Calculations on the (11-20) wurtzite SiGe surface (P63mc, no. 186) (film thickness: 9.8 Å, termination: H) with r²SCAN yield an ionization potential of 4.72 eV.

With LDA, we obtain for the (11-20) rhombohedral gallium vanadium carbide GaVC2 surface (R3m, no. 160) (slab thickness = 6.5 Å) an ionization potential of 4.57 eV.

Calculations on a (110)-cut slab of indium arsenide InAs (thickness of about 9 Å, with substitution of the outermost As by Sb) with r²SCAN+D4 yield an ionization potential of 4.66 eV.

Calculations on a two-dimensional (2D) nanosheet of 2H-SnS2 (4 layers thick) with r²SCAN+rVV10 yield an ionization potential of 6.94 eV. As measured, SnS2 (P-3m1) has an ionisation energy of 6.44 eV (single crystal, 300 K, slight surface contamination, possible band bending, XPS).